compound, symmetry, method, theoretical band gap [eV], experiment
GdHI2, P63/mmc, HSE06, 3.70, -
Y6C3Te2, C2/m, r²SCAN, 0.00, -
LaPO4 (lanthanum orthophosphate), P6222, HSE06, 7.04, LaPO4 (P21/c): band gap = 8.7 eV
rock salt scandium phosphide, Fm-3m, HSE06, 0.00, band gap = 1.1 eV (p to d gap)
Ba2HfO4, I4/mmm, HSE06, 4.85, -
TlCaUBr6, P-31c, HSE06, 3.03, -
Cs7Fe4Te8, Cc, r2SCAN+rVV10, 0.85, -
SnTaO3, C2, HSE06, 0.06, -
Y2NBrCl2, C2/m, HSE06, 2.99, -
FeSeBr7, Pc, r2SCAN+U+rVV10, 2.11, -
TlNi2IrO6, R3, HSE06, 0.00, -
MoOCl3 (molybdenum oxytrichloride), P21/c, HSE06, 2.71, -
C19H13N3, P-1, r2SCAN+rVV10, 2.96, -
Cs2CaP2O6, R-3m, HSE06, 6.61, -
AgCoRhF6, P312, r2SCAN+U, 2.12, -
AgGa4Se7, Pmn21, HSE06, 0.53, -
C11H18O3S2, P21, HSE06, 5.12, -
K2TiOs3O12, C2, HSE06, 0.93, -
RbAgSeCl6, P312, HSE06, 3.26, -
VHSe, P21/m, r2SCAN+rVV10, 0.00, -
C13H9ClCu2N4, P-1, HSE06, 2.76, -
Ba2UOsO8, P-1, HSE06, 1.81, -
YBeF5, C2/c, HSE06, 9.84, -
Ti5Te6Se2, C2/m, HSE06, 0.09, -
BaCa2ZnSe4, Cmcm, HSE06, 2.58, -
AgVO2(SeO3), Pbcm, HSE06, 1.82, -
Cs2AgAuTe2, P-6m2, HSE06, 0.24, -
Tl4ThS4, C2/m, HSE06, 2.07, -
KCoTaSe3, P21/m, HSE06, 0.78, -
CaLaCuTe3, Cmcm, r2SCAN+rVV10, 0.97, -
Sc2MgC, P63/mmc, r²SCAN, 0.00, -
Cs2NaPCl6, Fm-3m, r2SCAN+rVV10, 2.84, -